| Crystal | Symmetry | System | Method | Remark | Result |
|---|---|---|---|---|---|
| CdCu2GeTe3S | No. 8 | CB electrons | r²SCAN + spin-orbit coupling | The undoped crystal's own electrons and holes change the coefficient by 10 μV/K or more up to 10¹⁸ per cm³ at 300 K, up to 10¹⁹ at 600 K and up to 10¹⁹ at 900 K, and the second set's often at heavier doping and lower temperature too. Those values hang on the gap, and on giving electrons and holes the same relaxation time. r2SCAN usually makes a gap too narrow. HSE06 gives these bands a gap of 0.66 eV | Seebeck coefficient (1e+18 cm⁻³ doping, 900 K) -62 μV K⁻¹; Seebeck coefficient (1e+19 cm⁻³ doping, 900 K) -116 μV K⁻¹; Seebeck coefficient (1e+20 cm⁻³ doping, 900 K) -152 μV K⁻¹; Seebeck coefficient (1e+21 cm⁻³ doping, 900 K) -63 μV K⁻¹ |
| SnLaBa2S5 | No. 36 | CB electrons | HSE06 + spin-orbit coupling | - | Seebeck coefficient (1e+18 cm⁻³ doping, 900 K) 4 μV K⁻¹; Seebeck coefficient (1e+19 cm⁻³ doping, 900 K) 4 μV K⁻¹; Seebeck coefficient (1e+20 cm⁻³ doping, 900 K) 4 μV K⁻¹; Seebeck coefficient (1e+21 cm⁻³ doping, 900 K) 3 μV K⁻¹ |
| anti-Ruddlesden–Popper Bi2Ca4O | - | holes | HSE06 + spin-orbit coupling | - | Seebeck coefficient (1e+18 cm⁻³ doping, 900 K) 513 μV K⁻¹; Seebeck coefficient (1e+19 cm⁻³ doping, 900 K) 336 μV K⁻¹; Seebeck coefficient (1e+20 cm⁻³ doping, 900 K) 158 μV K⁻¹ |
| Ge2Sb2S5 | No. 164 | CB electrons | r²SCAN + spin-orbit coupling | The undoped crystal's own electrons and holes change the coefficient by 10 μV/K or more up to 10²⁰ per cm³ at 300 K, up to 10²⁰ at 600 K and up to 10²¹ at 900 K, and the second set's often at heavier doping and lower temperature too. Those values hang on the overlap, and on giving electrons and holes the same relaxation time. r2SCAN can close a real gap. HSE06 gives these bands a gap of 0.07 eV | Seebeck coefficient (1e+18 cm⁻³ doping, 900 K) -53 μV K⁻¹; Seebeck coefficient (1e+19 cm⁻³ doping, 900 K) -54 μV K⁻¹; Seebeck coefficient (1e+20 cm⁻³ doping, 900 K) -65 μV K⁻¹; Seebeck coefficient (1e+21 cm⁻³ doping, 900 K) -78 μV K⁻¹ |